reaction W((CH3)3CN)2* → W(CH3C(CH2)(CH3)N)((CH3)3CN)* + H* on W(110) by harmonic transition-state theory on r2SCAN+rVV10//rev-vdW-DF2 (remark: the same calculation in rev-vdW-DF2 missed its lab check on barriers; a ligand is bound by another atom than usual) => log10 of the backward rate constant in s⁻¹ (300 °C, per site at unit coverages) -0.5
CoSi (space group P213), Mo on Co's site by RPBE + defect scattering theory (remark: not checked against measurements; only the initial slope, as a whole at.% may add far less) => residual resistivity in the dilute limit 662 μΩ cm per at.%
gaseous CoOI2, name: diiodooxocobalt by ωB97X-D3(BJ) (remark: a ground state's spin is unsure) => Co-O distance 1.628 Å, Co-I distance (center to ligand) 2.586 Å, I-Co-I angle 77 degrees, I-Co-O angle 142 degrees
hydroxylated monoclinic HfO2(-111) slab carrying 2.3 bridging and 2.3 terminal OH groups per square nanometer, band of the torsion of OH bonded to Hf (3 modes per cell), 1.3 nm² surface cell by r2SCAN+rVV10 (remark: such values missed their lab check in r2SCAN+rVV10) => harmonic wavenumber (intensity-weighted mean) 533 cm-1, harmonic wavenumber with D in place of H 402 cm-1
RuCl(CO)3 + HCl abstraction channel of the gas-phase H + RuCl2(CO)3 reaction by r2SCAN-D4//ωB97X-D3(BJ) (remark: the same calculation in ωB97M-V missed its lab check on transition metals' reaction enthalpies) => reaction enthalpy at 298 K -112.7 kJ/mol
melt-quenched amorphous InGaZnO4 (quench rate 270 K/ps), Ga atom (bonded to 4 O; 3.25 Å from the defect) at an O vacancy (charge +2; the missing O was bonded to 2 In and 1 Zn; nearest metals Zn at 2.0 Å, In at 2.0 Å, In at 2.6 Å, Ga at 3.1 Å and Ga at 3.2 Å) by DFT-r2SCAN (remark: not checked against measurements; a learned potential made the glass; without the cell's charged background, about 0.2 eV higher per unit of positive charge; with the core hole its sign may differ) => initial-state Ga 1s binding-energy shift (relative to its element's mean in the defect-free film) 0.04 eV, initial-state Ga 1s binding-energy shift (relative to the same atom without the defect) 0.04 eV
(001)-oriented monoclinic HfO2 between two (111)-oriented TiN electrodes, O atom (bonded to 3 Hf at 2.00 to 2.14 Å; 3.1 Å into the monoclinic HfO2(001) from the electrode's outer plane) in a stack by DFT-r2SCAN (remark: one small model of the interface) => Bader charge of O (ground state) -1.35 e, gain of electrons on the atom with a core hole (in the bands within about 1 eV of the Fermi level) -0.01
Si(100)-(2×1)-H phase with all dimers doubly occupied as H–Si–Si–H, band of the bend of SiH bonded to three Si (2 modes per cell) at the reacting site after the step Si-H* + HfBr4 → Si-HfBr3* + HBr, 1.2 nm² surface cell by r2SCAN+rVV10 (remark: the product may have lower forms) => harmonic wavenumber (intensity-weighted mean) 614 cm-1, harmonic wavenumber with D in place of H 455 cm-1
elementary step HN(CH3)2* + * → N(CH3)2* + H* on tetragonal MoSi2(112) with Si termination by harmonic transition-state theory on optB88-vdW//rev-vdW-DF2 (remark: the same calculation in rev-vdW-DF2 missed its lab check on barriers) => log10 of the forward rate constant in s⁻¹ (200 °C) 4.5, log10 of the forward rate constant in s⁻¹ (300 °C) 6.0, log10 of the forward rate constant in s⁻¹ (400 °C) 7.0, log10 of the backward rate constant in s⁻¹ (300 °C, per site at unit coverages) 0.2, log10 of the reaction probability per collision from the gas (300 °C) -0.1
MgAu2Ga (space group P63/mmc) by DFT-r2SCAN (remark: not checked against measurements) => Fermi surface area summed over both spins 21.7 Å⁻², mean Fermi velocity 12.3 ×10⁵ m/s, density of states at the Fermi level 0.209 states/(eV atom)
elementary step CH2CO* + O* → CHCO* + OH* on Rh(111) by rev-vdW-DF2 (remark: a lower path, on which other bonds change too, may exist) => C-H distance in the transition state (breaking bond) 1.44 Å, H-O distance in the transition state (forming bond) 1.32 Å, magnitude of the transition state's imaginary frequency (rigid slab) 1590 cm-1, net Bader charge on the adsorbate in the transition state -0.92 e, zero-point correction to the forward barrier -0.17 eV
dissociative electron attachment to gas-phase CF3COOH producing CF3⁻ and HOCO, parent molecule: trifluoroacetic acid by B2GP-PLYP-D3(BJ)//ωB97X-D3(BJ) (remark: not checked against measurements) => thermochemical threshold energy at 0 K 2.09 eV